Calculated properties

AsCaIZn (space group R3m)
functional: PET-MAD-S 1.6+D3(BJ) (machine-learned potential)
remark: doubtful: it relaxed to a cell whose proportions differ from the given one's by over 8%
c44: 3.18 GPa

Na2Bi2S3Se (space group Imm2), -0.8% uniaxial strain along [001]
functional: DFT (PBE)
cell volume per atom: 24.6 Å3/atom

ordered Ta0.5Nb0.5N (space group Pmm2)
functional: SCAN
density of states N(E) averaged over approximately EF ± 0.2 eV: 0.046 states/eV per atom

HfTi4N5 (space group Immm), at 4 GPa
functional: DFT (PBE)
cell volume per atom: 9.9 Å3/atom

ordered PdGe0.25Si0.75 (space group Pm), uniaxial strain ∥ [100]: +2%
functional: DFT (PBE)
maximum distance from Ge to its first-shell neighbors: 2.861 Å
⟨ε⊥⟩: -0.808 %

Mg4Se3S (space group Pm-3m), +1.2% shear strain between [001] and [110]
functional: DFT (PBE)
min. optical phonon freq. at Γ (imag. as negative): 80.49 cm⁻¹
mean electronic dielectric constant ε∞: 6.248
zero-frequency electronic refractive index (directional average): 2.500

Hf2O8SiSn (space group P-1)
functional: HSE06@PBE
computed minimum direct energy gap: 4.848 eV

LiAg3I4 (space group C2/m)
functional: GFN1-xTB (tight binding)
B0: 51 GPa

PbSnO2, sheet, +4% biaxial strain in its plane
functional: DFT (PBE)
E(ε) − E(0): 19.78 meV/atom
mean in-plane stress (σxx + σyy)/2 (negative in compression): 1.989 N/m

CuAlTe2 (space group P3m1), at 4 GPa
functional: DFT (PBEsol)
cell volume per atom: 25.4 Å3/atom

ordered Cd0.2Mg0.8S (space group P3m1)
functional: DFT (PBEsol)
heat of formation: -1.26 eV/atom

Bi2CuSn (space group C2/m), pressurized to 0.5 GPa
functional: DFT-LDA
density of states N(E) averaged over approximately EF ± 0.2 eV: 0.535 states/eV per atom
Fermi velocity averaged over the Fermi surface: 9.271 10⁵ m/s

CoPt (space group Pm-3m)
functional: SevenNet-l3i5 (machine-learned potential)
heat of formation: 0.00 eV/atom
measured: CoPt (P4/mmm): formation enthalpy = -26.8 kJ/mol, or -0.139 eV/atom (ordered)

Br2CoO2Ti, atomically thin sheet
functional: DFT (PBEsol)
length of lattice vector a: 3.402 Å
lattice parameter b: 3.766 Å
mean nearest-neighbour distance: 2.129 Å
thickness d from the bottommost to the topmost atom: 5.402 Å
d_min(Br–first shell): 2.376 Å
maximum distance from Br to its first-shell neighbors: 2.598 Å

SeTi (space group P63/mmc), -2.4% (0001) biaxial strain
functional: DFT (PBEsol)
length of lattice vector a: 3.277 Å
unit cell dimension c: 6.869 Å
density ρ: 6.594 g/cm3
mean nearest-neighbour distance: 2.555 Å
d_min(Ti–first shell): 2.555 Å
maximum distance from Ti to its first-shell neighbors: 2.555 Å
measured: unstrained SeTi (hexagonal, P63/mmc): a = 3.566, c = 6.233 Å

InAlBN3 (space group Cmcm)
functional: rev-vdW-DF2
direction-averaged hole mass mh (harmonic mean): 0.900 m0

ZrMoP2 (space group Imm2), +1.5% uniaxial strain along [001]
functional: optB88-vdW
computed VBM–CBM gap: 0.00 eV

Al4CuPt (space group Cmmm), pressurized to 12 GPa
functional: DFT (PBE)
cell volume per atom: 15.7 Å3/atom

Hf2S8TiZr (space group P-42m), pressurized to 5 GPa
functional: DFT-LDA
volumetric strain: -3.963 %

Mg4NiTb (space group P-62m)
functional: DFT (PBE)
heat of formation: -0.14 eV/atom

AlK8LiP4 (space group C2/m), +0.5% (010) biaxial strain
functional: DFT (PBE)
maximum distance from P to its first-shell neighbors: 2.352 Å
out-of-plane strain ε⊥ for the (010) orientation: -0.273 %

Ta2O5 (space group I4/mmm)
functional: DFT (PBE)
heat of formation: -2.80 eV/atom
measured: Ta2O5 (phase not stated): formation enthalpy = -2100 kJ/mol (298 K)

Pb2HfSnO6 (space group Pmm2)
functional: DFT (PBEsol)
electron effective mass: 0.34 m0

Hf2S3Se3Zr, atomically thin sheet, +2% uniaxial strain along the shortest lattice vector
functional: DFT (PBEsol)
direction-averaged hole mass mh (harmonic mean): 0.206 m0
E(ε) − E(0): 3.364 meV/atom
σ2D (uniaxial, tensile positive): 1.413 N/m